First-principles data

[transition-state theory on PBEsol with r2SCAN+rVV10's prefactor] a single Cu adatom at an A step (with a square microfacet), with Ge in every second site of its edge, of Cu(111) (remark: the same calculation in r2SCAN+rVV10 missed its lab check on barriers; the added element's arrangement is assumed; only a scale, as the barrier is under 3 kT): rate per path of hopping on the terrace (100 °C) = 1.4e+11 s⁻¹, rate per path of hopping on the terrace (250 °C) = 3e+11 s⁻¹, rate per path of hopping on the terrace (400 °C) = 4.6e+11 s⁻¹